DFT results

[ωB97M-V/SMD//B3LYP-D4 with no outer waters] [Ag(C₆H₅N₃)(H₂O)₃]⁺(aq), roughly tetrahedral, singlet, ligand bound by 1 ring N, protonated at ring N; ligand, in any protonation state: benzotriazole (remark: a structure keeps a stray imaginary mode): WBI(Ag–N_ring) = 0.21, minimum Ag–water Wiberg bond order = 0.04, maximum Ag–OH₂ Wiberg bond index = 0.11
[ωB97M-V/SMD//B3LYP-D4 with no outer waters] aqueous [Ag(C3H4N2)(H2O)3]⁺, roughly tetrahedral, singlet, ligand bound by 1 ring N, protonated at ring N; ligand, in any protonation state: pyrazole: WBI(Ag–N_ring) = 0.25, Ag–O(H2O) WBI = 0.08